DFT results

At the r2SCAN level, ordered In0.75Al0.25N (Pc, #7) (+1% biaxial strain in the (001) plane) shows a largest In–ligand distance in the first coordination shell of 2.236 angstrom and an out-of-plane strain normal to (001) of -0.819 %.
At the PBE level, InGaP2 (Pmn21) (-2.25% biaxial strain in the (001) plane) shows a largest In–ligand distance in the first coordination shell of 2.560 angstrom and an out-of-plane strain normal to (001) of 2.103 %.
At the PBE level, ordered InSe0.125S0.125Te0.75 (Cmm2, #35) (at 4.5 GPa) shows a largest In–ligand distance in the first coordination shell of 3.504 angstrom and a volume change of -16.04 %.
At the LDA level, Y6InGaN8 (C2/m) (-1.6% uniaxial strain along [010]) shows a largest In–ligand distance in the first coordination shell of 2.369 angstrom and an average lateral strain of 0.479 %.
According to PBE, ordered In0.5Ga0.5P0.5As0.5 (Cm, #8) (+1.5% biaxial strain in the (001) plane) has a largest In–ligand distance in the first coordination shell of 2.684 angstrom and an out-of-plane strain normal to (001) of -1.131 %.
At the PBE level, thortveitite-type In2Ge2O7 (at 10 GPa) shows a largest In–ligand distance in the first coordination shell of 2.199 angstrom and a volume change of -6.914 %.
At the PBE level, InGa3Al2P6 (Pm) (+0.5% uniaxial strain along [010]) shows a largest In–ligand distance in the first coordination shell of 2.558 angstrom and an average lateral strain of -0.117 %.
According to PBEsol, ordered In0.75Ga0.25N (Pm, #6) (+1.6% uniaxial strain along [010]) has a largest In–ligand distance in the first coordination shell of 2.200 angstrom and an average lateral strain of -0.480 %.
At the PBEsol level, ordered In0.125Al0.875N (Cm, #8) (-0.8% uniaxial strain along [100]) shows a largest In–ligand distance in the first coordination shell of 2.136 angstrom and an average lateral strain of 0.190 %.
According to r2SCAN, Al4In2NP5 (Cm, #8) (-0.75% uniaxial strain along [100]) has a largest In–ligand distance in the first coordination shell of 2.530 angstrom and an average lateral strain of 0.204 %.
According to PBEsol, ordered YSc0.5In0.5N2 (C2/m, #12) (-1.2% uniaxial strain along [001]) has a largest In–ligand distance in the first coordination shell of 2.367 angstrom and an average lateral strain of 0.304 %.
According to PBEsol, ordered In0.75Al0.25P0.75As0.25 (Aem2, #39) (+1% uniaxial strain along [010]) has a largest In–ligand distance in the first coordination shell of 2.622 angstrom and an average lateral strain of -0.282 %.
According to PBEsol, InCu2ScO4 (C2/m, #12) (-1.5% biaxial strain in the (010) plane) has a largest In–ligand distance in the first coordination shell of 2.164 angstrom and an out-of-plane strain normal to (010) of 1.487 %.
According to PBE, In4AgNi6Pd (Pmm2, #25) (+1.5% biaxial strain in the (001) plane) has a largest In–ligand distance in the first coordination shell of 3.059 angstrom and an out-of-plane strain normal to (001) of -1.276 %.
According to PBEsol, InGaO3 (Cm) (+1.2% biaxial strain in the (001) plane) has a largest In–ligand distance in the first coordination shell of 2.205 angstrom and an out-of-plane strain normal to (001) of -0.575 %.
At the PBE level, ordered In0.25Ga0.75P0.25As0.75 (Pmm2, #25) (-3% uniaxial strain along [010]) shows a largest In–ligand distance in the first coordination shell of 2.628 angstrom and an average lateral strain of 0.689 %.
According to r2SCAN, ordered In0.5Ga0.5As0.5Sb0.5 (Pmm2, #25) (+0.75% biaxial strain in the (010) plane) has a largest In–ligand distance in the first coordination shell of 2.799 angstrom and an out-of-plane strain normal to (010) of -0.427 %.
According to r2SCAN, ordered In0.75Ga0.25P (Cm, #8) (-1% uniaxial strain along [001]) has a largest In–ligand distance in the first coordination shell of 2.566 angstrom and an average lateral strain of 0.263 %.
At the PBEsol level, InTl2GaSe4 (P2/m) (+1% biaxial strain in the (001) plane) shows a largest In–ligand distance in the first coordination shell of 2.771 angstrom and an out-of-plane strain normal to (001) of -0.754 %.
According to PBEsol, ordered In0.375Ga0.625N (Pm, #6) (+1.5% biaxial strain in the (001) plane) has a largest In–ligand distance in the first coordination shell of 2.185 angstrom and an out-of-plane strain normal to (001) of -1.085 %.
At the PBE level, InGa2AlO6 (Cm) (+1% biaxial strain in the (100) plane) shows a largest In–ligand distance in the first coordination shell of 2.240 angstrom and an out-of-plane strain normal to (100) of -1.206 %.
According to r2SCAN, NbInBa4O8 (C2/m, #12) (at 3 GPa) has a largest In–ligand distance in the first coordination shell of 2.196 angstrom and a volume change of -2.534 %.
According to PBEsol, InSbTe3 (Cm) (at 0.5 GPa) has a largest In–ligand distance in the first coordination shell of 2.855 angstrom and a volume change of -3.150 %.
According to PBE, Ag5In3O4 (C2/m, #12) (at 2 GPa) has a largest In–ligand distance in the first coordination shell of 2.356 angstrom and a volume change of -4.099 %.
According to PBEsol, GaIn5Sb6 (Pm, #6) (+1.2% uniaxial strain along [010]) has a largest In–ligand distance in the first coordination shell of 2.850 angstrom and an average lateral strain of -0.352 %.
According to r2SCAN, LiInO (C2/m, #12) (at 2 GPa) has a largest In–ligand distance in the first coordination shell of 2.781 angstrom and a volume change of -3.348 %.
At the r2SCAN level, ZnInSiN3 (Cc, #9) (-1.2% biaxial strain in the (001) plane) shows a largest In–ligand distance in the first coordination shell of 2.175 angstrom and an out-of-plane strain normal to (001) of 0.757 %.
According to PBEsol, ordered Sc0.25In0.25Al0.25Ga0.25N (Imma, #74) (+0.8% biaxial strain in the (010) plane) has a largest In–ligand distance in the first coordination shell of 2.292 angstrom and an out-of-plane strain normal to (010) of -0.420 %.
According to PBEsol, In8P7As (Fmm2) (-1% biaxial strain in the (001) plane) has a largest In–ligand distance in the first coordination shell of 2.612 angstrom and an out-of-plane strain normal to (001) of 1.103 %.
At the PBEsol level, ordered In0.5Al0.5Sb (Pmn2_1, #31) shows a largest In–ligand distance in the first coordination shell of 2.821 angstrom.
According to r2SCAN, ordered Sc0.5In0.5N (C2/m, #12) (+4.5% biaxial strain in the (001) plane) has a largest In–ligand distance in the first coordination shell of 2.469 angstrom and an out-of-plane strain normal to (001) of -3.298 %.
At the PBE+D3(BJ) level, ordered In0.5Al0.5Se (Cm, #8) (+1% uniaxial strain along [100]) shows a largest In–ligand distance in the first coordination shell of 2.775 angstrom and an average lateral strain of -0.798 %.